{"compound": "Zr3GeO8", "space_group": "I-42m", "method": "MVS", "calculated widest gap near the Fermi level [eV]": 4.723, "calculated gap between filled and empty levels [eV]": 4.723}
{"compound": "VMo2C2", "space_group": "R-3m", "system": "(11-20) surface, 5.9 Å film", "method": "DFT-HSE06", "work function [eV]": 4.04}
{"compound": "CaLa2ZrO6", "space_group": "P21/c, #14", "method": "HSEsol", "calculated widest gap near the Fermi level [eV]": 6.093, "calculated gap between filled and empty levels [eV]": 6.093}
{"compound": "RhPd2In4", "space_group": "I4/mmm, #139", "system": "neutral antisite rhodium on the indium sublattice, supercell size: 28 atoms", "method": "HISS", "density of states within about 0.4 eV of the Fermi level [states/eV per atom]": 0.328}
{"compound": "ScNi (110) surface", "space_group": "Pm-3m, #221", "system": "film thickness 4.4 Å", "method": "TM", "work function [eV]": 3.33}
{"compound": "Hf2ZrTiN2", "space_group": "Amm2, #38", "method": "DFT-r2SCAN", "calculated band gap [eV]": 0.00}
{"compound": "Ge2ZrF8", "space_group": "C2/m, #12", "system": "oxygen atom occupying a fluorine lattice site (site 3 of 3), 1/32 substitution", "method": "rVV10", "remark": "doubtful: the cells may differ in a second way, such as a distortion that only some of them made, so their differences needn't come from the stated change", "substitution energy [eV]": 2.44}
{"compound": "Fe3N2 (100) surface", "space_group": "Pnma, #62", "system": "film thickness 11.4 Å", "method": "DFT-PBEsol", "remark": "doubtful", "mean distance to the nearest neighbour [Å]": 1.870, "distance between the film's outermost nuclei [Å]": 11.57, "shortest distance between two atoms [Å]": 1.763}
{"compound": "MgCu6Al", "space_group": "P-6m2", "system": "Zn substituting for Al, 1 in 6", "method": "DFT-r2SCAN", "density of states within about 0.4 eV of the Fermi level [states/eV per atom]": 0.285}
{"compound": "Mn2AlZn", "space_group": "P4/mmm", "method": "optB86b-vdW", "net moment [μB/atom]": 1.33}
{"compound": "Sr2CaAs2O8", "space_group": "R-3m, #166", "method": "DFT-PBEsol", "bulk modulus [GPa]": 94}
{"compound": "In5PAs3Sb (100) surface", "space_group": "Imm2, #44", "system": "film thickness 8.7 Å", "method": "r²SCAN+SOC", "remark": "doubtful: it includes the strain energy of another functional's geometry", "surface energy [J/m2]": 0.54}